Pd8Er3Sb4 (Fm-3m, no. 225) by r2SCAN meta-GGA (remark: metallic, and in good metals electrons carry most of the heat) => bulk-to-shear modulus ratio 3.93, vl 4.00 km s⁻¹, transverse wave speed cT 1.74 km s⁻¹, vm 1.97 km s⁻¹, Debye temperature (ΘD) 220 K, minimum lattice thermal conductivity κ_min 0.59 W/mK
BaAsS2 (P2_1/c, no. 14) by r²SCAN+rVV10 => bulk-to-shear modulus ratio 2.18, vl 3.63 km s⁻¹, transverse wave speed cT 1.93 km s⁻¹, vm 2.16 km s⁻¹, Debye temperature (ΘD) 213 K, minimum lattice thermal conductivity κ_min 0.46 W/mK
K3CoO2 (Pnma) by r2SCAN meta-GGA => bulk-to-shear modulus ratio 2.85, vl 4.00 km s⁻¹, transverse wave speed cT 1.95 km s⁻¹, vm 2.20 km s⁻¹, Debye temperature (ΘD) 236 K, minimum lattice thermal conductivity κ_min 0.57 W/mK
Al5AgNiLa (Imm2, no. 44) by r2SCAN meta-GGA (remark: metallic, and in good metals electrons carry most of the heat) => bulk-to-shear modulus ratio 1.65, vl 5.87 km s⁻¹, transverse wave speed cT 3.40 km s⁻¹, vm 3.77 km s⁻¹, Debye temperature (ΘD) 427 K, minimum lattice thermal conductivity κ_min 1.0 W/mK